First-principles data

We ran HISS on As substituting for O (As_O) in monoclinic hafnium(IV) oxide (O site, CN = 3 (Hf), d_avg = 2.08 Å, M = 0 μB (q = +3), 1 μB (q = +2), metastable at q = +3) (remark: it has rearranged away from the named sites; one charge is never the lowest (negative U); such barriers missed their lab check, and real ones can be far lower) and found that its classical barrier for electron capture at charge state +3 (configuration-coordinate diagram) is 1.21 eV and its ΔEb for e⁻ capture (Marcus), initial charge state +3 is 0.36 eV. When S on C's site in C in Fd-3m (charge 0, atom: S with 4 C at 1.71 to 1.74 Å, part of the defect) is calculated with PBEsol ΔSCF on r2SCAN geometries (remark: such values missed their lab check, which had only other elements), the ΔEB(S 2p) relative to S_C (q = +2) is -4.91 eV. When V_O + 2 F near the a-Al₂O₃/a-In₃GaZn₂O₈ interface (depth in a-Al₂O₃ = 0.4 Å, relative to interface 1) is calculated with HSE06 (remark: one site in one model; a lower structure may be missing; not checked against measurements), the passivation reaction energy referenced to F₂ molecules, with the Fermi level at mid-gap of amorphous In₃GaZn₂O₈ (negative = exothermic) is -4.05 eV and the energy of the passivation reaction with 2 HF that releases H₂ (negative = exothermic), EF at midgap of amorphous In₃GaZn₂O₈ is 1.76 eV. We ran HSE06 on N_O in amorphous In-Ga oxide (In:Ga = 3:1) (first shell of the O site before the defect is introduced: Ga at 1.95 Å, In at 2.14, 2.26 and 2.45 Å) (remark: a learned potential made the glass; not checked against measurements, and a related check on crystals missed; one site in one model) and found that its V_O filling energy per ½N₂ (charge 0 vacant, -1 occupied, εF at the CBM, negative if energy is released) is 0.69 eV and its V_O filling energy per ½N₂ (charge +2 vacant, -1 occupied, εF at the CBM, negative if energy is released) is 1.10 eV. When W(100) with one W atom 3.1 Å below the surface replaced by Si is calculated with BEEF-vdW on rescaled rev-vdW-DF2 geometries (remark: the same calculation in rev-vdW-DF2 missed its lab check on pure metals), the E_sub (Si replacing W, solid Si and W as references) is 0.43 eV and the segregation energy E_seg with respect to the same type of site at a depth of 4.6 Å (negative if this site is favoured) is -0.48 eV. When the splitting of a free SiO₂ molecule into neutral SiO and O fragments is calculated with B2GP-PLYP-D3(BJ)//ωB97X-D3(BJ) (remark: not checked against measurements), the ΔE_diss(0 K) is 4.36 eV. When the gas-phase reaction Ta(OMe)5 + H2S → Ta(OMe)4(SH) + MeOH is calculated with PBE0-D3(BJ) (remark: not checked against measurements), the heat of reaction at 298 K (ΔH, negative if exothermic) is 11.7 kJ/mol and the ΔrS(298 K, 1 bar) is 16 J/(mol K). When one H2O molecule in SiOₓ (amorphous, x = 1.75, cell formula Si₄₀O₇₀) (site of lowest insertion energy in one supercell, nearest atom of the unperturbed glass 2.82 Å from its center, tightest contact H–O 2.11 Å) is calculated with r2SCAN+rVV10 (remark: not checked against measurements; the glass is a bond-switching model), the E_sol (vs. free gas, < 0 if bound) is -0.63 eV and the zero-point correction to the dissolution energy is 0.08 eV. We ran LC-ωPBE-D3(BJ)/SMD//B3LYP-D4 on the reaction of HCl with Ge(OH)F₂–OGe(OH)₃ (model compound for GeO₂) that cleaves the Ge–O linkage in aqueous solution (reactants plus 3 explicit H2O, preformed etchant complex conc. 1 M, associative mechanism) (remark: this method missed its lab check) and found that its Gibbs energy of activation at 25 °C taken as the largest increase from the reactants or any preceding minimum is 27.2 kJ/mol and its base-10 logarithm of the per-bond Eyring rate in s⁻¹ at 25 °C and a pre-associated etchant concentration of 1 mol L⁻¹ is 8.0. When Pt substituting for Ga (Pt_Ga) in gallium monoarsenide (GaAs) (spin magnetic moments of 0 and 1 μB in charge states -1 and -2, respectively) is calculated with r2SCAN + one-dimensional multiphonon theory with HSE06 coupling (remark: the spin is unsure; a lower electronic state was found; such values missed their lab check badly, and real capture can be far faster), the electron trapping cross-section at 300 K, direct multiphonon mechanism, trap charge -1 before capture is 1.1e-18 cm². We ran PBE0-D3(BJ)//ωB97X-D3(BJ) on the gas-phase dissociative ionization e⁻ + VOCl3 → VCl3 + O⁺ + 2 e⁻ (remark: not checked against measurements) and found that its thermochemical threshold Eth(0 K) is 19.05 eV. We ran PBEsol on TiO₂:La,F (rutile, 2 La_Ti + 2 F_O in 8 f.u.) (most stable of the configurations tested, unstressed P1 structure, axes as in ideal rutile with a ≤ b) (remark: the same calculation in PBEsol on the r2SCAN+rVV10 structure missed its lab check; the rutile cell is partly reconstructed) and found that its electronic dielectric constant along a is 4.98, its clamped-ion permittivity along the b axis is 4.79 and its ε∞ along c is 5.50. When the fragmentation of surface-bound SiH₂N(C(CH₃)(NCH(CH₃)₂))(CH(CH₃)₂) into surface-bound SiHN(C(CH₃)(NCH(CH₃)₂))(CH(CH₃)₂) and one H adatom on silicon-terminated NiSi₂(111) is calculated with RPBE//rev-vdW-DF2 (remark: not checked against measurements), the energy change of the surface reaction, each species adsorbed on its own is -0.10 eV. When a t-Hf₀.₅Zr₀.₅O₂ (101) slab in vacuum (P42/nmc, 2 cation layers) (orientation referred to a 3.6 Å × 3.6 Å × 5.2 Å cell, cation planes alternately Hf and Zr, 4 surface O per 45 Å² on each face replaced with 2 F apiece) is calculated with r2SCAN+rVV10 (remark: not checked against measurements; the film left that phase as it relaxed, and what it became depends on the search; the phase may yet survive in DFT), the effective coordination number in cation layer 1 from the surface, averaged over both faces is 6.15. When RP-structured Sr₂HfO₄ ((001)-oriented film under +2% biaxial strain, space group P42/ncm, axes of the ideal Ruddlesden-Popper cell with a ≤ b) is calculated with PBEsol on r2SCAN+rVV10 geometries (remark: not checked against measurements), the mean O Born charge Z* parallel to a is -2.57 e, the average Z*bb(O) is -2.57 e and the average Born effective charge of O along the c axis is -2.54 e. We ran G₀W₀@r2SCAN + r2SCAN+rVV10 relaxation energies on an As interstitial (Asᵢ) in aluminium antimonide (AlSb) (remark: a lower state may be missing; spin-orbit coupling matters here, and is left out; a charge may not be stable; not converged with the cell's size; not checked against measurements) and found that its (+/0) charge transition level above the VBM is 0.76 eV and its (0/-) charge transition level above the VBM is 0.82 eV.